First-principles data

Co4RhIr3(11-20) surface in R3m, rhombohedral, 6.6 Å slab
functional: r2SCAN
surface formation energy: 2.57 J m⁻²

W5V4(1 0 0) surface in I4/mmm, tetragonal, 9.2 Å slab
functional: PBEsol
surface formation energy: 3.75 J m⁻²

RuTaO4(1 1 0) surface in I41md, tetragonal, 9.6 Å slab
functional: MACE-MPA-0 (machine-learned potential)
surface formation energy: 1.12 J m⁻²

Cd5STe4 in I-4m2, (100) surface, 9.0 Å film
functional: HSE06
surface formation energy: 0.24 J m⁻²

ordered PbSe0.5Te0.5(1 0 0) surface in Pmmn, orthorhombic, 17.7 Å slab
functional: PBEsol
remark: doubtful
surface formation energy: 0.31 J m⁻²

GaRh2BaAs(1 0 0) surface in I4mm, tetragonal, 4.2 Å slab
functional: HSE06
remark: doubtful: it includes the strain energy of another functional's geometry
surface formation energy: 1.12 J m⁻²

RbAuBr4 in P21/c, (001) surface, 8.7 Å film
functional: PBEsol
surface formation energy: 0.08 J m⁻²

Rb in I4/mmm, (001) surface, 21.3 Å film
functional: MS1
remark: doubtful: it includes the strain energy of another functional's geometry
surface formation energy: 0.09 J m⁻²